Simulation summary

We ran ωB97M-V//ωB97X-D3(BJ) on dissociative electron attachment to gas-phase GeFCl$_3$ yielding GeFCl$_2$⁻ + Cl (remark: not checked against measurements) and found that its thermochemical threshold energy at 0 K is -0.03 eV.
We ran r²SCAN+rVV10 on vacancy-compensated Ca-doped ZrO$_2$ (monoclinic, P21/c) with 3.12% Ca on cation sites and 1.56% vacancies on O sites (epitaxially strained to the (001) plane of the polar phase at +2% biaxial strain, in its own lowest-energy orientation, single Zr$_{31}$CaO$_{63}$ SQS) and found that its mean Bader charge of Ca is 1.57 e, its mean Bader charge of Zr is 2.68 e and its mean Bader charge of O is -1.34 e.
When the reaction O-Si(OEt)3* + H2O → O-Si(OH)(OEt)2* + EtOH (co-reactant's ligand exchange; following O-H* + Si(OEt)4 → O-Si(OEt)3* + EtOH; the grafted Si is bonded to one O of the surface) on hydroxylated α-cristobalite SiO$_2$(101) with 4.9 single silanols per nm² (1.63 nm² slab cell) is calculated with ωB97M-V//r²SCAN+rVV10 (remark: not checked against measurements), the adsorption energy before reaction (negative if bound) is -0.68 eV, the reaction energy (from the separated reactants to the separated products) is 0.30 eV, the reaction energy (from the separated reactants to the separated products, at the best site found) is 0.15 eV, the reaction energy (from the separated reactants to the adsorbed products, before desorption) is -0.08 eV and the desorption energy of the gaseous product is 0.38 eV.
We ran RPBE//rev-vdW-DF2 on the reaction CH2CH* → C2H2* + H* on Mo(110) (remark: not checked against measurements) and found that its reaction energy (each species adsorbed separately) is -1.10 eV.
When φ-AgIn$_2$ (I4/mcm) is calculated with r²SCAN + spin-orbit coupling (remark: not checked against measurements), the Fermi surface area summed over both spins is 31.6 Å⁻², the mean Fermi velocity is 13.0 ×10⁵ m/s and the density of states at the Fermi level is 0.373 states/(eV atom).
We ran optB88-vdW//rev-vdW-DF2 on HCHO/t-WSi$_2$(112) (Si-terminated) (remark: the same calculation in rev-vdW-DF2 missed its lab check) and found that its adsorption energy (negative if bound) is -1.89 eV and its formation energy (against CH4(g), H2O(g) and H2(g)) is 0.37 eV.
When interstitial Mo (Mo$_{\mathrm{i}}$) in 4H-CSi (most stable geometry for each charge state) is calculated with HSE06 (remark: not checked against measurements), the relaxation volume (charge 0) is 13.9 Å³, the slope of the formation energy with tensile biaxial strain in the (001) plane (charge 0) is -518 meV/% and the slope of the formation energy with tensile strain under uniaxial stress along [100] (charge 0) is -205 meV/%.
We ran r²SCAN-D4//ωB97X-D3(BJ) on the gas-phase dissociative electron attachment e⁻ + SnCl(OMe) → Sn(OMe)⁻ + Cl (remark: not checked against measurements) and found that its thermochemical threshold energy at 0 K is 3.15 eV.
We ran r²SCAN+rVV10 on polar orthorhombic (Pca21) HfO2 with Gd on 6.25% of the cation sites and compensating vacancies on 1.56% of the O sites ((001) film at +1% biaxial strain, one quasi-random Hf30Gd2O63 cell, single domain, axis 1 the long one and 3 along the polarization as counted from fluorite) (remark: not checked against measurements) and found that its piezoelectric constant e33 is -1.69 C/m², its piezoelectric constant e31 is -1.96 C/m², its piezoelectric constant e32 is -1.54 C/m², its piezoelectric constant e15 is -0.36 C/m² and its piezoelectric constant e24 is 0.52 C/m².
We ran ωB97M-V//ωB97X-D3(BJ) on the reaction SiCl$_2$BrI(g) + e⁻ → SiCl$_2$Br⁺(g) + I(g) + 2e⁻ (remark: not checked against measurements) and found that its thermochemical threshold energy at 0 K is 10.70 eV.
We ran LC-ωPBE-D3(BJ)/SMD//B3LYP-D4 on the reaction of CH$_3$C(O)OOH with SiH$_2$(GeH$_3$)$_2$ in water to give CH$_3$COOH and SiH$_2$(GeH$_3$)(OGeH$_3$) (undissociated solutes at 1 mol L⁻¹ in pure water, no explicit solvent molecules) (remark: checked against only a few measurements) and found that its Gibbs energy of reaction at 25 °C is -416.1 kJ/mol.
When gaseous Mo(C4H6)(CO) (name: (butadiene)(carbonyl)molybdenum) is calculated with ωB97X-D3(BJ), the Hirshfeld charge on the Mo atom is 0.50 e, the Hirshfeld charge on the butadiene ligand is -0.26 e and the Hirshfeld charge on the carbonyl ligand is -0.24 e.
We ran rev-vdW-DF2 on gaseous ZrC8H24N4 in the saturated vapor over solid Zr2(NMe2)8 (molecular crystal, SG C2/c, 2 f.u./primitive cell, hypothetical packing modeled on the Hf analog) (remark: this method missed its lab check on differences between like compounds; melting and decomposition are ignored; this method overstates metal-organics' vapor pressures, on average over tenfold; a very soft mode may overstate the entropy and pressure; this functional's sublimation energies depend on the pseudopotentials) and found that its mole fraction (at the temperature where the vapor pressure is 1 Torr) is 1.
When gaseous Al(CH3CH(CH2)CH3)2(CH2CHCH2) is calculated with PBE0-D3(BJ), the shortest Al-C distance (centre to ligand) is 1.972 Å, the longest Al-C distance (centre to ligand) is 2.374 Å, the intrinsic atomic orbital charge on the central Al is 1.01 e and the Bader charge on the central Al is 2.27 e.
When a Ga atom (neighbours O at 1.91, 1.92, 2.04 and 2.08 Å; nearest metal In at 2.99 Å; 2.21 Å from the defect) with the most spin in its sphere at an O vacancy (charge +1; the missing O was bonded to 1 In and 2 Ga; nearest metals Ga at 2.2 Å, In at 2.3 Å, Ga at 2.9 Å, In at 2.9 Å and Zn at 3.6 Å) in amorphous InGaZnO$_4$ is calculated with LAK on r²SCAN geometries (remark: a learned potential made the glass; this form is never the stable one in HSE06), the net s spin on the atom (in its PAW sphere) is 0.063 electrons, the net p spin on the atom (in its PAW sphere) is 0.064 electrons and the net d spin on the atom (in its PAW sphere) is 0.012 electrons.
When the reaction Ni(CH3C(O)CHC(CH2)O)(acac)* → Ni(acac)* + CH3C(O)CHC(CH2)O* on Si-terminated NiSi2(111) (acac: acetylacetonate) is calculated with harmonic transition-state theory on optB88-vdW//rev-vdW-DF2 (remark: the same calculation in rev-vdW-DF2 missed its lab check on barriers; the barrier may be too low, as DFT didn't follow the whole path; the barrier may be far too high, as the path may not begin at the reactant's lowest pose), the log10 of the forward rate constant in s⁻¹ (200 °C) is 6.0, the log10 of the forward rate constant in s⁻¹ (300 °C) is 7.4, the log10 of the forward rate constant in s⁻¹ (400 °C) is 8.3 and the log10 of the backward rate constant in s⁻¹ (300 °C, per site at unit coverages) is 1.7.
When CH$_2$CHCH adspecies on the Si-terminated (011) surface of IrSi (cell axes b < a < c) is calculated with RPBE//rev-vdW-DF2 (remark: the same calculation in rev-vdW-DF2 missed its lab check), the formation energy (against CH4(g) and H2(g)) is 3.40 eV.
When a free-standing (011) film of 3 cation layers cut from antipolar orthorhombic (Pbca) HfO2 (indexed on a 10.0 × 5.2 × 5.0 Å cell, bare) is calculated with r²SCAN on r²SCAN+rVV10 geometries (remark: not checked against measurements; the film left that phase as it relaxed, and what it became depends on the search), the excess energy per surface area (mean of both faces, relative to the crystal) is 1.422 J/m², the energy relative to the bulk monoclinic (P21/c) phase is 1114.6 meV per cation and the magnitude of the difference between its faces' vacuum levels is 0.00 eV.
We ran r²SCAN + spin-orbit coupling + a Boltzmann size-effect model on Ag$_5$Sr (P6/mmm) (single-crystalline, specularity parameter p = 0, average over crystal orientations) (remark: not checked against measurements; its bulk resistivity comes from a calculation that missed its lab check) and found that its square-wire resistivity at 295 K (5 nm wide) is 34.8 μΩ cm, its square-wire resistivity at 295 K (10 nm wide) is 21.6 μΩ cm, its square-wire resistivity at 295 K (20 nm wide) is 14.9 μΩ cm and its square-wire resistivity at 295 K (50 nm wide) is 10.8 μΩ cm.
We ran r²SCAN (VASP) on substitutional C solute on the Si site at a coherent (111) twin boundary in Si (Fd$\bar{3}$m) (q = 0, with respect to the same defect in the bulk) (remark: not checked against measurements) and found that its site energy (1.2 Å from the fault's middle, in hexagonal stacking) is 0.049 eV, its site energy (2.0 Å from the fault's middle, in cubic stacking) is 0.001 eV, its site energy (4.3 Å from the fault's middle, in cubic stacking) is 0.015 eV, its site energy (5.1 Å from the fault's middle, in cubic stacking) is -0.003 eV and its site energy (7.5 Å from the fault's middle, in cubic stacking) is 0.002 eV.
We ran optB88-vdW//rev-vdW-DF2 on HiPr-amd adsorbed on Al/Co-terminated CoAl(110) (HiPr-amd: N,N'-diisopropylacetamidine) (remark: the same calculation in rev-vdW-DF2 missed its lab check; the program warned about an electronic state) and found that its adsorption energy (negative if bound) is -1.66 eV and its formation energy (against CH4(g), NH3(g) and H2(g)) is 4.97 eV.
When the oxidative addition reaction IrCl(CO)$_2$ + SiH$_2$Cl$_2$ → IrH(SiHCl$_2$)Cl(CO)$_2$ in the gas phase is calculated with ωB97X-D3(BJ), the Si-H distance (broken bond, in the product) is 2.25 Å, the Si-H Mayer bond order (broken bond, in the product) is 0.19, the Ir-Si distance (new bond in the product) is 2.29 Å, the Ir-Si Mayer bond order (new bond in the product) is 0.96, the Ir-H distance (new bond in the product) is 1.58 Å and the Ir-H Mayer bond order (new bond in the product) is 0.75.
We ran ωB97M-V//ωB97X-D3(BJ) on the gas-phase dissociative electron attachment e⁻ + SiMe2F2 → SiMe2F + F⁻ (remark: not checked against measurements) and found that its thermochemical threshold energy at 0 K is 3.72 eV.
We ran r2SCAN on a Zn atom (bonded to 4 O; 2.30 Å from the defect) at interstitial H (charge -1; as H on metal; nearest metals In at 1.8 Å, Zn at 2.3 Å, In at 2.8 Å, Zn at 3.0 Å and Zn at 3.1 Å) in a-In–Ga–Zn–O with cation ratio In:Ga:Zn = 4:2:3 (remark: such values missed their lab check; a learned potential made the glass; usually not the lowest form at this charge) and found that its quadrupole coupling C_Q of ⁶⁷Zn is -32.4 MHz and its field-gradient asymmetry η is 0.65.
When vacancy-compensated Hf-doped zinc-blende AlN (Hf on 18.8% and vacancies on 6.25% of cation sites) (σ = 0, single SQS configuration, Al$_{36}$Hf$_9$N$_{48}$) is calculated with r²SCAN+rVV10 (remark: not checked against measurements), the energy relative to the wurtzite phase is 92.7 meV per formula unit.
We ran r²SCAN+rVV10//rev-vdW-DF2 on CH$_2$CHCH adsorbed on the Co (0001) facet (remark: the same calculation in rev-vdW-DF2 missed its lab check) and found that its formation energy (against CH4(g) and H2(g)) is 2.65 eV.
We ran scalar-relativistic r²SCAN on the isolated neutral Ne–W diatomic system (Φ = V/V$_C$, with V$_C$ the bare-nucleus Coulomb repulsion, lowest electronic state found) (remark: not checked against measurements; lacks spin-orbit coupling, which matters here) and found that its screening function (0.8 Å apart) is 0.0147, its screening function (0.9 Å apart) is 0.0103, its screening function (1 Å apart) is 0.00730, its screening function (1.1 Å apart) is 0.00524, its screening function (1.2 Å apart) is 0.00379 and its screening function (1.3 Å apart) is 0.00266.
We ran r²SCAN+rVV10 on Pb-doped polar orthorhombic ZrO$_2$ (Pca2₁) with Pb on 3.12% of cation sites and charge-compensating vacancies on 1.56% of O sites (σ = 0, single SQS configuration, Zr$_{31}$PbO$_{63}$) (remark: not checked against measurements) and found that its computed band gap (counting any defect levels) is 3.41 eV.
When WOF$_4$* dissociation to WOF$_3$* + F* at the (110) surface of tungsten is calculated with r²SCAN+rVV10//rev-vdW-DF2 (remark: the same calculation in rev-vdW-DF2 missed its lab check), the activation barrier from the adsorbed reactant is 0.19 eV and the energy of the transition state relative to the gas-phase reactant is -3.21 eV.
We ran scalar-relativistic r²SCAN on the isolated neutral Mg–Ni diatomic system (lowest-lying state found, central collision (b = 0), energy in the centre-of-mass frame) (remark: not checked against measurements) and found that its distance of closest approach (at 1000 eV) is 0.4342 Å and its distance of closest approach (at 3000 eV) is 0.2874 Å.
When an O atom (neighbours Ga at 1.82 Å (which has 4 O), Zn at 1.88 Å (4 O), Zn at 2.01 Å (4 O), Ga at 2.22 Å (5 O); 3.53 Å from the defect) at an O vacancy (charge +2; the missing O was bonded to 2 In and 2 Zn; nearest metals Zn at 1.8 Å, Zn at 2.1 Å, In at 2.3 Å, In at 2.7 Å and Ga at 3.3 Å) in amorphous In-Ga-Zn oxide (In:Ga:Zn = 2:1:1) is calculated with r2SCAN (remark: such values missed their lab check; a learned potential made the glass; includes a lasting rearrangement of the glass; the sign means little, as η is near 1), the quadrupole coupling C_Q of ¹⁷O is -2.28 MHz and the field-gradient asymmetry η is 0.98.
We ran r²SCAN+rVV10 on a free-standing (10-10) film of 5 cation layers cut from wurtzite (P63mc) ZnO (bare) (remark: not checked against measurements) and found that its mean bond length in cation layer 1 (counted from the surface, mean of both faces) is 1.922 Å, its mean bond length in cation layer 2 (counted from the surface, mean of both faces) is 1.969 Å and its mean bond length in cation layer 3 (counted from the surface, mean of both faces) is 1.969 Å.